## non-crystalline In2O3, In atom (bonded to 6 O; 2.85 Å from the defect) at interstitial H (charge -1; as a hydroxyl; nearest metals In at 2.3 Å, In at 2.6 Å, In at 2.7 Å, In at 2.8 Å and In at 3.0 Å)
r2SCAN meta-GGA results
remark: not checked against measurements; a learned potential made the glass; it may ionize in a larger cell; metals trap two of the electrons, and in HSE06 such forms are almost never as stable as charge +1; includes a lasting rearrangement of the glass; without the cell's charged background, about 0.2 eV higher per unit of positive charge; with the core hole its sign may differ
initial-state In 1s binding energy relative to the average for indium in the defect-free film: -0.05 eV
change in the atom's initial-state In 1s binding energy on introducing the defect: 0.08 eV

## GaN:Zn,Nb (25 and 12.5 cat%, respectively), layered hexagonal structure with the layers fixed flat, no applied stress, one SQS realization with cell contents Ga30Zn12Nb6N48
DFT (PBEsol) results
remark: not checked against measurements
energy difference from the wurtzite phase, E − E_wurtzite: 259.0 meV per formula unit

## gas-phase dissociative electron attachment e⁻ + MoOCl(NEt2) → MoCl(NEt2)⁻ + O
B2GP-PLYP-D3(BJ)//ωB97X-D3(BJ) results
remark: not checked against measurements; a ground state's spin is unsure
reaction threshold energy from thermochemistry at 0 K: 5.75 eV

## Rh (Fm-3m), free-standing 1.76 nm thick (111) film, 8 atomic layers, with 8 N atoms/nm² adsorbed in an ordered layer on the top face
RPBE on rescaled r2SCAN geometries results
remark: functionals differ widely on its moments
max. site magnetic moment: 0.00 μ_B

## HfCl4(ads) on surface-fluorinated monoclinic-phase HfO2(-111) with 18.3 F per 100 Å², undissociated, 0.76 molecules/nm²
r2SCAN+rVV10 results
remark: not checked against measurements; partly dissociated, with a bond stretched by over 18%; the surface is metastable, as it has a lower form; a bond of the surface opens
adsorption energy (negative if bound): -1.04 eV

## (0001)-oriented graphite, one impact of a neutral 5 eV Ar atom, projectile launched 60° from the normal, aimed to miss one top-layer carbon atom by 1.79 Å and another by 1.37 Å, 0 K substrate, taken when the projectile feels the strongest force
r2SCAN+rVV10 on r2SCAN geometries results
remark: not checked against measurements; one trajectory, not a mean
PE vs. resting slab + distant projectile: 0.91 eV

## a free-standing (112) film of 8 cation layers cut from tetragonal (P42/nmc) ZrO2, indexed on a 3.6 × 3.6 × 5.2 Å cell, with 1 × (3 O replaced by 2 N) on each face per 37 Å² cell
one-shot HSE06 on r2SCAN+rVV10 orbitals and geometries results
remark: not checked against measurements; it may have no barrier to the lower form; only metastable; the k-mesh can miss a band edge
bulk-based electron affinity of the surface with the higher vacuum level: 1.05 eV
χ (bulk CBM, lower-E_vac side): 0.87 eV

## transition state in the aqueous cleavage of the Ge-H bond of GeH(GeH3)2-H (a cluster model of germanium) by two HF, 3 further explicit waters, etchant at 1 mol/L, its parts already together, direct path with no adduct; at this point: Ge-F forms, Ge-H breaks and 4 H transfers
B3LYP-D4/C-PCM results
Ge–H_LG distance (LG: leaving group): 1.800 Å
magnitude of the imaginary vibrational frequency: 742 cm⁻¹
r(Ge–F, forming): 2.195 Å
forming bond–leaving group bond angle: 174 degrees